Calculated properties

[GGA-PBEsol] FeCo2Ni in P-6m2: ωp ∥ c = 5.013 eV, (ρλ)_avg over directions = 6.565 10⁻¹⁶ Ω m², ρλ perpendicular to the c-axis = 6.078 10⁻¹⁶ Ω m², ρλ along the c-axis = 7.815 10⁻¹⁶ Ω m²